Crystal & Space group & System & Functional & Remark & Result & expt. \\
\hline
Ga3N20O56Pd (111) & C2 & - & r²SCAN+rVV10 & perhaps lowered by a distortion & γ_surf 0.27 J/m² & - \\
AsP2Sr3 (10-11) & P-62m & - & r2SCAN meta-GGA & may be polar & γ_surf 0.78 J/m² & - \\
InNbO8Te2 & Pca2_1 & - & r²SCAN+rVV10 & - & computed Eg^dir 2.96 eV & - \\
TiMn6Ge6 & P6/mmm & - & r2SCAN meta-GGA & - & shear modulus G 99 GPa; E-modulus 240 GPa & - \\
Al7Ta6 & R-3m & - & r2SCAN meta-GGA & - & shear modulus G 103 GPa; E-modulus 257 GPa & - \\
Co3O8Os & Immm & - & r2SCAN meta-GGA & - & formation energy per atom -1.21 eV/atom & - \\
Y3MgZn4 & R-3m & - & r²SCAN+rVV10 & - & shear modulus G 37 GPa; E-modulus 94 GPa & - \\
Sn(SeO4)2 & P-3 & - & HSE06 hybrid DFT & - & computed Eg^dir 4.22 eV; computed band gap in the presence of spin-orbit coupling 3.99 eV & - \\
AgSn15Te16 & Im-3m & - & r²SCAN+rVV10 & - & magnetization M 0.00 μB per atom & - \\
GaIn7P8 & F-43m & lithium interstitial defect (Li_i) & the study of a defect (r²SCAN+rVV10, against HSE06's band edges) & - & mid-gap defect formation energy in the most favourable chemical-potential limit 0.02 eV; energy to form the interstitial from its elemental reservoir at a mid-gap Fermi level -0.91 eV & - \\
Li2Nb4O11 (311) & C2/c & - & r2SCAN meta-GGA & - & γ_surf 0.91 J/m² & - \\
Hg8O16PbZn7 & C2/m & non-spin-polarized & r²SCANh & - & average volume per atom 14.1 Å³/atom & - \\
ScMo2Al4 & I4/mmm & (101) surface & r2SCAN meta-GGA & - & γ_surf 1.88 J/m² & - \\
1T-PdS2 & P-3m1 & - & r2SCAN meta-GGA & - & formation energy per atom -0.23 eV/atom & PdS2 (Pbca): formation enthalpy = -19.4 kcal/mol (298 K) \\
H3NaO6Rb2S & R3 & non-spin-polarized & r2SCAN meta-GGA & - & formation energy per atom -1.30 eV/atom & - \\
KAuO & I4/mmm & neutral O vacancy & r2SCAN meta-GGA & - & ΔM_tot per vacancy 0.00 Bohr magnetons & - \\
Mg4Mo2O9 & C2/c & - & HSE06 hybrid DFT & without spin-orbit coupling & minimum direct CB1–CB2 splitting near the CBM (HSE06, up to 5 eV) 0.00 eV & - \\
Al2CS & I-42d & - & r²SCAN+rVV10 & - & magnetization M 0.00 μB per atom & - \\
Pd2Zn5 & C2/c & neutral zinc vacancy defect (Vac_Zn) & r2SCAN meta-GGA & - & ΔM_tot per vacancy 0.00 Bohr magnetons & - \\
AgGaY2 & Fm-3m & - & r2SCAN meta-GGA & - & formation energy per atom -0.52 eV/atom & - \\
Al3La2Pd4 & Cmce & - & DFT (PBEsol) & - & formation energy per atom -0.84 eV/atom & - \\
CdMgO4Pb & Imma & - & r²SCAN+rVV10 & - & energy separation to the next conduction band at the CBM 2.42 eV; closest approach in energy of the top valence band to the next lower band around the VBM 0.00 eV; smallest principal effective mass of holes 3.98 m0; hole effective mass in the heaviest direction 4.64 m0; depth of the highest opposite-spin valence state below the valence band maximum 0.00 eV; energy separation between the highest and second-highest valence bands at the VBM k-point 0.07 eV & - \\
Na2O10Te2U & C2/m & - & G₀W₀@r²SCAN & - & computed G0W0 band gap 4.50 eV & - \\
Mo3O36OsSc17 & P1 & - & r2SCAN meta-GGA & - & shear modulus G 78 GPa; E-modulus 204 GPa & - \\